[SevenNet-l3i5 (machine-learned potential)] In2Al2P3As (R3m), neutral Al vacancy (next to 3 As and 1 P), 32-atom cell, from the pure elements: ΔEf = 2.81 eV
[PBEsol] 2H-SiC, neutral C antisite on the Si site, 36-atom cell, C-rich: ΔEf = 3.05 eV
[PBEsol] AuAg₉In₂ (#123), neutral vacancy on the In sublattice, 24-atom cell, from the pure elements (remark: doubtful): ΔEf = 1.08 eV
[PBE+rVV10L] HfNiSi (#119), neutral vacancy on the Si sublattice, under -0.75% of biaxial strain in the (001) plane (on the ordered crystal's own axes), 24-atom cell, from the pure elements (remark: doubtful: it includes the strain energy of another functional's geometry): ΔEf = 4.43 eV
[PBE+D3] AgCuAs₂S₂ (#31), neutral Cu antisite on the Ag site, 24-atom cell, from the pure elements (remark: doubtful: it includes the strain energy of another functional's geometry): ΔEf = -0.21 eV
[MACE-MPA-0 (machine-learned potential)] NaCuAs (P63/mmc), neutral Na vacancy, 24-atom cell, from the pure elements: ΔEf = 1.99 eV
[PET-OMat-S (machine-learned potential)] Cd₂HgZn₃Te₆ (#156), neutral vacancy on the Cd sublattice (site 2 of 2), 36-atom cell, from the pure elements: ΔEf = 2.05 eV
[PBE] MoN (#194), neutral O in an interstitial position, 32-atom cell, N-rich (remark: doubtful: it includes the strain energy of another functional's geometry): ΔEf = 4.15 eV
[PBEsol] SnSi₅C₆ (#8), neutral vacancy on the C sublattice (site 1 of 6), 36-atom cell, from the pure elements: ΔEf = 1.49 eV
[r²SCAN+SOC] YPtSb (F-43m), neutral Pt vacancy, 24-atom cell, from the pure elements: ΔEf = 1.56 eV
[WC] ordered In₀.₈₇₅Al₀.₁₂₅N (#111), neutral H in an interstitial position, 32-atom cell, from the pure elements (remark: doubtful: it includes the strain energy of another functional's geometry): ΔEf = 0.51 eV
[PBEsol+D3(BJ)] ordered Ge₀.₇₅Si₀.₂₅O₂ (#5), neutral Si antisite on the Ge site (site 1 of 2), 24-atom cell, from the pure elements: ΔEf = -3.59 eV
[SevenNet-0 (machine-learned potential)] YScCo4B4 (P4/mmm), neutral Y-on-Co antisite, 40-atom cell, from the pure elements: ΔEf = 3.09 eV
[PET-OMat-S (machine-learned potential)] Zr₃CN₂ (#164), neutral N antisite on the C site, 24-atom cell, from the pure elements: ΔEf = -1.68 eV
[PET-OMat-S+D3(BJ) (machine-learned potential)] CaC2 (I4/mmm), neutral Ca vacancy, 48-atom cell, Ca-rich: ΔEf = 6.27 eV
[PBEsol] Ga₂AlP₃ (#119), neutral Ga antisite on the Al site, 30-atom cell, from the pure elements: ΔEf = 0.33 eV
[PBEsol] CoNiSi₄ (#123), neutral vacancy on the Ni sublattice, 24-atom cell, from the pure elements: ΔEf = 2.68 eV
[optB88-vdW] WSeTe (#156), neutral Te antisite on the Se site (site 3 of 4), 36-atom cell, from the pure elements (remark: doubtful: it includes the strain energy of another functional's geometry): ΔEf = 0.89 eV
[PBE] SnBiSbTe₄, neutral Bi antisite on the Sb site in a sheet, 28-atom cell, from the pure elements: ΔEf = -0.28 eV
[r2SCAN] Sn₃PtS₇Se (#160), neutral vacancy on the S sublattice (site 3 of 3), 24-atom cell, from the pure elements: ΔEf = 2.00 eV
[PBE] Sr₃Nb₂TiO₉ (#164), neutral Nb antisite on the Sr site (site 1 of 2), 30-atom cell, from the pure elements (remark: doubtful: it includes the strain energy of another functional's geometry): ΔEf = 6.30 eV
[EAM (force field)] Co (Fm-3m), neutral Co interstitial, 27-atom cell, from the pure elements: ΔEf = 7.79 eV
[PBE] TiMoN (#156), neutral vacancy on the Ti sublattice, 27-atom cell, from the pure elements (remark: doubtful: it includes the strain energy of another functional's geometry): ΔEf = 3.49 eV
[revPBE+D3(BJ)] Bi₂SbTe₃ (#156), neutral Te antisite on the Sb site (3-fold site), 36-atom cell, from the pure elements (remark: doubtful: it includes the strain energy of another functional's geometry): ΔEf = 0.05 eV